a collision-limit estimate on r2SCAN-D4//PBE0-D3(BJ) gives the gas-phase reaction V(NtBu)I3 → V(NtBu)I2 + I (remark: not checked against measurements) a log10(k∞,max/s⁻¹) at 200 °C of -7.8, a log10(k∞,max/s⁻¹) at 300 °C of -3.3 and a log10(k∞,max/s⁻¹) at 400 °C of -0.1.
a collision-limit estimate on ωB97M-V//PBE0-D3(BJ) gives the gas-phase reaction BiMe2(OEt) → BiMe2 + OEt (remark: not checked against measurements) a log10(k∞,max/s⁻¹) at 200 °C of -7.6, a log10(k∞,max/s⁻¹) at 300 °C of -2.9 and a log10(k∞,max/s⁻¹) at 400 °C of 0.4.